amorphous Si3N4 with areal densities of 4.3 × 10¹⁴ NH2/cm² and 4.3 × 10¹⁴ NH/cm², F atom (bonded to W, and to Si of the surface) of intact adsorbed WF6, at a coverage of 0.86/nm² | r2SCAN ΔSCF on r2SCAN+rVV10 geometries (remark: its lab check passed, but had no case like this; one small patch, and a learned potential made the glass; the surface is metastable, as it has a lower form; partly dissociated, with a bond stretched by over 18%) | BE(F 1s) relative to E_vac of the surface prior to adsorption (single-line experimental calibration): 689.26 eV
the gas-phase dissociative ionization e⁻ + SiH2(SMe2) → SiH(SMe2) + H⁺ + 2 e⁻ | PBE0-D3(BJ)//ωB97X-D3(BJ) (remark: not checked against measurements) | 0 K thermochemical threshold energy: 16.73 eV
Si(100)-(2×1), with one H on each dimer atom, reaction MoOF4 → MoOF4* (in which the surface's Si-H bond parts), 1.18 nm² cell | optB88-vdW//r2SCAN+rVV10 (remark: not checked against measurements; other bonds change too; the path was followed in a higher electronic state) | adsorbed-product state energy with respect to the isolated reactants: -0.76 eV
aqueous species PbCl4²⁻, disphenoidal geometry, multiplicity 1 | B3LYP-D4/C-PCM with 12 explicit outer waters (remark: a species may have a lower form) | d_avg(Pb–Cl): 2.878 Å | n_HB donated to outer-shell waters: 0.00 | H-bond count with outer waters (solute as acceptor): 10
Cl atom elimination from CuClBr upon gas-phase electron capture to leave the CuBr⁻ anion | ωB97M-V//ωB97X-D3(BJ) (remark: not checked against measurements; the double hybrid and the other functionals disagree) | 0 K thermochemical threshold energy: 1.21 eV
amorphous InGaZnO4 cooled from the melt at 270 K/ps, Ga atom (bonded to 4 O; 3.56 Å from the defect) at interstitial H (charge +1; as a hydroxyl; nearest metals Zn at 2.4 Å, Zn at 2.6 Å, In at 2.7 Å, Ga at 3.0 Å and In at 3.0 Å) | LAK on r2SCAN geometries (remark: such values missed their lab check; a learned potential made the glass; includes a lasting rearrangement of the glass) | ⁷¹Ga QCC (C_Q): -21.8 MHz
Si dangling bond (backed by two Si and one O) with P in place of the Si near the interface of HfO2 on Si(001), interface 2 (lower Si(001) face in contact with HfO2), 0.6 Å into the Si | HISS (remark: one site in one model; one charge is only metastable; the same calculation in HSE06 missed its lab check) | thermodynamic charge-state transition energy (+1/0) from the top of the silicon valence band: -0.27 eV
PdSi (palladium monosilicide) [Pnma], off-center N on the Si site | PBEsol + defect scattering theory (remark: not checked against measurements) | isotropic average of the dilute-limit defect resistivity per at.%: 33.9 μΩ cm per at.%
SiI4 on Si-terminated TiSi(210) (b < c < a setting) | rev-vdW-DF2 (remark: this method missed its lab check; an adsorbate has partly split; some starts fell apart, so it may be short-lived) | E_ads (negative if bound): -2.93 eV | E_form (ref. HI(g), SiH4(g), H2(g)): -5.59 eV
In-Ga-Zn oxide (amorphous, 3:2:1 metal atomic ratio), O atom (neighbours Ga at 1.83 Å (which has 4 O), In at 2.09 Å (4 O), In at 2.12 Å (5 O); 2.57 Å from the defect) at an O vacancy holding one H (charge 0; as H on metal; the missing O was bonded to 3 In; nearest metals In at 2.0 Å, In at 2.3 Å, In at 2.5 Å, In at 3.0 Å and In at 3.5 Å) | LAK on r2SCAN geometries (remark: not checked against measurements; a learned potential made the glass; it may ionize in a larger cell; this form is never the stable one in HSE06) | contact hyperfine parameter for O-17: -43.4 MHz | principal ¹⁷O hyperfine coupling constant of smallest magnitude: -36.7 MHz | intermediate-magnitude principal value of the ¹⁷O hyperfine tensor: -37.0 MHz | ¹⁷O hyperfine principal value (largest in magnitude): -56.4 MHz
organosilica glass (SiCOH) with Si:CH3 = 3:1 (model composition Si30C10O55H30), one NH3 molecule, bottleneck of one cell, d(center–nearest atom) = 1.92 Å in the unperturbed host, guest–host d_min = 2.20 Å for N···H | r2SCAN on r2SCAN+rVV10 geometries (remark: not checked against measurements; the glass is a bond-switching model) | permeation activation energy E_P (maximum along the most favorable pathway through the glass, measured from the free gas): 0.06 eV | migration barrier from the lowest-energy site to the highest saddle point on the most favorable path through the glass: 0.22 eV
an isolated pair of neutral O and Si atoms, lowest electronic state found, head-on collision, by centre-of-mass energy | scalar-relativistic r2SCAN (remark: not checked against measurements) | distance of closest approach at 1000 eV: 0.3178 Å | distance of closest approach at 3000 eV: 0.1874 Å